compound & system & theory & remark & result \\
\hline
hydroxylated monoclinic ZrO2(-111), with 4.5 bridging OH per nm² & C atom (in C4H13N2OZr; bonded to 3 H and N; one of 4 alike) of the adsorbed product of the step O-Zr(NMe2)3* + H2O → O-Zr(NMe2)2(OH)* + HNMe2 (earlier: Zr(NMe2)4 binds at O-H and loses NMe2 as HNMe2), coverage 0.75 per nm² & r²SCAN ΔSCF on r²SCAN+rVV10 geometries & its lab check passed, but had no case like this; the product may have lower forms & C 1s binding energy (referenced to the vacuum level of the adsorbate-free surface, calibrated to one measured line) 290.08 eV \\
Ni adatom on free-standing monolayer h-BN & - & rev-vdW-DF2 & not checked against measurements & binding energy of the free neutral atom to the sheet (positive if bound) 1.14 eV \\
the reaction MoCl5(g) + 5 SiH(CH3)3(g) → Mo(s) + 5 SiCl(CH3)3(g) + 5/2 H2(g) & - & CCSD(T) with measured sublimation enthalpies & - & ΔH(298 K) of reaction -6.18 eV \\
an O vacancy with added F near the interface of amorphous HfO2 on amorphous In3GaZn2O8 & 0.8 Å into the amorphous HfO2 from interface 1 & HSE06 & one site in one model; the defect moves or rebonds away from this site; a lower structure may be missing; not checked against measurements & binding energy versus interstitial F 5.7 Å into amorphous HfO2, positive if bound, p-type limit with EF at the a-In3GaZn2O8 VBM -0.90 eV; binding energy (positive if bound) relative to interstitial F 5.7 Å into the amorphous HfO2, Fermi level at mid-gap of amorphous In3GaZn2O8 0.30 eV; energy to release F to an interstitial site 5.7 Å into amorphous HfO2, Fermi level at the CBM of amorphous In3GaZn2O8 0.30 eV \\
bare α-Al2O3(0001) & C atom (bonded to 3 H and C; C-C 1.48 Å) of intact adsorbed acetone, coverage 0.73 per nm² & r²SCAN ΔSCF on r²SCAN+rVV10 geometries & not checked against measurements & core-level C 1s binding-energy shift (relative to C bonded to 3 H and C in gaseous acetone) -0.21 eV; initial-state part of the C 1s shift (relative to C bonded to 3 H and C in gaseous acetone) 0.86 eV; final-state (screening) part of the C 1s shift (relative to C bonded to 3 H and C in gaseous acetone) -1.07 eV \\
bare RuAl(110) & surface Ru atom (bonded to 6 Al and 4 Ru, and to F of the adsorbate; level with the adsorbate-free surface's top heavy atom) beside intact adsorbed TiF4, coverage 1.00 per nm² & r²SCAN+rVV10 & - & distance from Ru to its nearest bonded Al neighbour 2.55 angstrom; largest bond length d(Ru–Al) 2.65 angstrom; shortest Ru–Ru bond 2.95 angstrom; longest Ru-Ru bond distance 3.06 angstrom; Ru–F bond length to the adsorbate 2.18 angstrom \\
substrate-free film of 5 cation layers cut parallel to (100) from crystalline TiO2 of the α-PbO2 structure type (Pbcn) & Miller indices referred to a 4.5 × 5.5 × 4.9 Å cell, clean surface & one-shot HSE06 on r²SCAN+rVV10 orbitals and geometries & not checked against measurements; the k-mesh can miss a band edge & ionisation energy (mean of both faces) 8.83 eV \\
aqueous cleavage of the Si-O bond of Si(OSiH3)2(CH3)-OSiH3 (a cluster model of a low-k organosilicate) by water (helped by NH4⁺) & 3 added explicit waters, c(etchant) = 1 mol/L, along the associative path & ωB97M-V/C-PCM//B3LYP-D4 & this method missed its lab check; the change with temperature is unreliable & base-10 logarithm of the per-bond Eyring rate in s⁻¹ at 80 °C and an etchant concentration of 1 mol L⁻¹ -8.5 \\